Computed values

bare monoclinic HfO2(001), C atom (in C4F4; bonded to F and 2 C) of reacted hexafluorobutadiene (split into C4F4 (on Hf and O) and 2 × F (on Hf)), coverage 0.95 per nm² by HSE06 ΔSCF on r2SCAN+rVV10 geometries (remark: not checked against measurements; the surface is metastable, as it has a lower form; other products may be lower; less sure, as electrons probably drifted into a level that the hole pulls down) => core-level C 1s binding-energy shift (relative to C bonded to 2 C and F in gaseous C4F6) -1.04 eV
O_i near the SiO₂/4H-SiC interface, polar (0001) and (000-1) faces, 4H-SiC (0001̄) C-face/SiO₂, interface 2, 4.9 Å into the 4H-SiC, charge +2 bonded to 1 C and 2 Si, charge -2 bonded to 3 Si by hybrid DFT (HSE06) (remark: one site in one model; one charge is only metastable; this method missed its lab check) => transition level above valence band of 4H-SiC (+2/+1) -0.27 eV, transition level below conduction band of 4H-SiC (+2/+1) 3.40 eV, transition level above valence band of amorphous SiO2 (+2/+1) 2.16 eV, transition level below conduction band of amorphous SiO2 (+2/+1) 5.31 eV, transition level above valence band of 4H-SiC (0/-1) 3.43 eV, transition level below conduction band of 4H-SiC (0/-1) -0.29 eV
amorphous In-Ga-Zn oxide (In:Ga:Zn = 1:1:4), O atom (bonded to 1 In, 1 Ga and 2 Zn; 3.63 Å from the defect) at interstitial H (charge -1; as a hydroxyl; nearest metals Zn at 2.4 Å, Ga at 2.6 Å, Zn at 2.6 Å, Ga at 2.7 Å and Zn at 2.8 Å) by DFT (r2SCAN) (remark: such values missed their lab check; a learned potential made the glass; the structure isn't a minimum in HSE06; it may ionize in a larger cell; metals trap two of the electrons, and in HSE06 such forms are almost never as stable as charge +1; includes a lasting rearrangement of the glass) => quadrupole coupling C_Q of ¹⁷O 3.03 MHz, field-gradient asymmetry η 0.81
unsupported 6-cation-layer ZrO₂ (001) slab cleaved from the antipolar Pbca phase, Miller indices referred to a 10.1 × 5.3 × 5.1 Å cell, under -1.5% biaxial strain, clean surfaces by r2SCAN+rVV10 (remark: not checked against measurements; it may have no barrier to the lower form; only metastable) => surface energy (mean of both faces, relative to the equally strained crystal) 2.04 J/m2, energy relative to the bulk monoclinic (P21/c) phase without strain 589.3 meV per cation, energy above the lowest structure found for this film 48 meV per cation, magnitude of the difference between its faces' vacuum levels 0.00 eV
amorphous oxide with a metal composition of In:Ga:Zn = 2:1:3, O atom (of a hydroxyl; neighbours Zn at 1.97 Å (which has 4 O), Zn at 1.97 Å (4 O), Zn at 2.10 Å (4 O); H at 0.986 Å; 0.99 Å from the defect) at interstitial H (charge +1; as a hydroxyl; nearest metals Zn at 2.4 Å, Zn at 2.5 Å, Zn at 2.6 Å, Ga at 2.9 Å and Zn at 3.2 Å) by HSE06 ΔSCF on r2SCAN geometries (remark: a learned potential made the glass; includes a lasting rearrangement of the glass; without the cell's charged background, about 0.2 eV higher per unit of positive charge) => core-level O 1s binding-energy shift (relative to its element's mean in the defect-free film) 2.10 eV
wurtzite GaN in P63mc, Ge on Ga's site next to a vacancy of N, charge +1, spin 1/2, about C3v symmetry, nucleus: N with 1 Ge at 1.92 Å and 3 Ga at 1.97 Å, 1.92 Å from the atom with the most spin, mean of 3 alike by hybrid DFT (HSE06) => isotropic ¹⁴N hyperfine coupling a 23.6 MHz, axial ¹⁴N hyperfine coupling b (A∥ = a + 2b) 3.32 MHz, quadrupole coupling eQVzz/h of ¹⁴N 0.96 MHz, field-gradient asymmetry η 0.08, net spin on the atom (in its Voronoi cell) 0.067 electrons, net s spin on the atom (in its PAW sphere) 0.008 electrons
amorphous oxide with a metal composition of In:Ga:Zn = 3:2:1, O atom (bonded to 1 In and 2 Ga at 1.88 to 2.10 Å), quenched, defect-free, sample ID 8 by HSE06 on r2SCAN geometries (remark: such values missed their lab check; a learned potential made the glass) => quadrupole coupling C_Q of ¹⁷O 4.27 MHz
Al(N(CH3)2)2(MeCp) adsorbed on Al-terminated D023-ZrAl3(110) by rev-vdW-DF2 => zero-point energy change on adsorption 0.07 eV, net Bader charge on the adsorbate -1.12 e, work function change on adsorption (one adsorbate per 2.45 nm²) -0.54 eV, highest harmonic wavenumber of the adsorbate 3156 cm-1
a-GaZnO (Ga:Zn = 1:5), Zn atom (bonded to 4 O; 3.75 Å from the defect) at an O vacancy (charge 0; the missing O was bonded to 2 Ga and 1 Zn; nearest metals Ga at 1.3 Å, Ga at 1.5 Å, Zn at 2.6 Å, Zn at 3.1 Å and Zn at 3.1 Å) by DFT (r2SCAN) (remark: such values missed their lab check; a learned potential made the glass) => quadrupole coupling C_Q of ⁶⁷Zn -34.0 MHz, field-gradient asymmetry η 0.57
CH3CHCH2 adsorbed on Si-terminated PtSi(011) (axes b < a < c) precovered with 15.8 Si per nm², 1.58 nm² cell by rev-vdW-DF2 (remark: the surface itself rearranges; the search may have missed a lower arrangement of the layer) => shortest bond from adsorbate C to surface Si 1.91 Å, longest C-H bond length within the adsorbate 1.11 Å, longest C-C bond length within the adsorbate 1.54 Å
Al(acac)Cl₂(a) → AlCl₂(a) + acac(a) on Al-terminated Ni₂Al₃(101̄1), acac: acetylacetonate by harmonic transition-state theory on optB88-vdW//rev-vdW-DF2 (remark: the same calculation in rev-vdW-DF2 missed its lab check on barriers; DFT didn't follow the whole path) => log10 of the forward rate constant in s⁻¹ (200 °C) 0.5, log10 of the forward rate constant in s⁻¹ (300 °C) 2.8, log10 of the forward rate constant in s⁻¹ (400 °C) 4.4, log10 of the backward rate constant in s⁻¹ (300 °C, per site at unit coverages) 5.5, log10 of the reaction probability per collision from the gas (300 °C) 0.0
anatase titanium dioxide in No. 141, titanium-site chromium, total magnetic moment 2 μB for q = +2 and 1 μB for q = +1 by HISS (remark: the same atoms are lower as another defect; the spin is unsure; such values missed their lab check) => relaxation energy (charge +2, from the geometry of charge +1) 1.47 eV, Huang Rhys factor (charge +2, from the geometry of charge +1) 32, effective phonon energy (charge +2, along the +2/+1 configuration coordinate) 42 meV, relaxation energy (charge +1, from the geometry of charge +2) 1.56 eV, Huang Rhys factor (charge +1, from the geometry of charge +2) 30, effective phonon energy (charge +1, along the +2/+1 configuration coordinate) 48 meV
RuAl(110) with 1.0 Cl per nm² on its terrace, etch step *RuCl2 + *Cl → RuCl3(g) (the Ru is an adatom, and takes Cl from the terrace), in-plane supercell area: 1.00 nm2 by rev-vdW-DF2//r2SCAN+rVV10 (remark: not checked against measurements; its electronic state is in doubt; r2SCAN+rVV10's magnetism here may be an artefact) => activation barrier 0.74 eV, reverse barrier (from an intermediate) 0.16 eV
In substituted for Al at the (211) twin boundary of θ-phase CuAl₂, Al substitutional site, 1.7 Å off the boundary plane, 1 solute/0.74 nm² by DFT (r2SCAN) (remark: not checked against measurements) => segregation energy from a substitutional site in bulk CuAl2 (negative if bound) -0.03 eV
β-gallium oxide in No. 12, complex of gallium-site lithium and gallium-site hafnium, net charge -1, at the Ga lattice position having 6 O atoms 1.94 to 2.07 Å away by DFT (r2SCAN) => Bader charge of Ga (one atom 2.8 Å from the defect's centre) 2.00 e, Bader charge of O (one atom 3.3 Å from the defect's centre) -1.31 e, Bader charge of O (mean over 2 atoms 3.4 Å from the defect's centre) -1.31 e, Bader charge of O (one atom 3.5 Å from the defect's centre) -1.34 e, Bader charge of Ga (one atom 4.0 Å from the defect's centre) 2.00 e, Bader charge of Ga (one atom 4.1 Å from the defect's centre) 1.89 e
amorphous In-Ga-Zn oxide (In:Ga:Zn = 1:2:1), O atom (bonded to 3 In at 2.07 to 2.12 Å), defect-free, quenched sample 6 by DFT (r2SCAN) (remark: such values missed their lab check; a learned potential made the glass) => quadrupole coupling C_Q of ¹⁷O 4.87 MHz, field-gradient asymmetry η 0.71